{"compound": "Y₂BaO₄", "space_group": "Cmcm", "method": "DFT-r2SCAN", "bandgap pressure coefficient αP [meV/GPa]": -8.1, "computed bandgap volume deformation potential αV [eV]": 0.99, "computed hydrostatic deformation potential of the lowest direct gap (dE/d ln V) [eV]": 0.94, "K [GPa]": 123}
{"compound": "β-BaV₂P₄O₁₄", "method": "r2SCAN+U", "stiffness matrix element C44 [GPa]": 38.4, "stiffness matrix element C55 [GPa]": 35.3, "stiffness matrix element C66 [GPa]": 42.5, "stiffness matrix element C14 [GPa]": 1.8, "stiffness matrix element C15 [GPa]": 9.4, "stiffness matrix element C16 [GPa]": 7.9}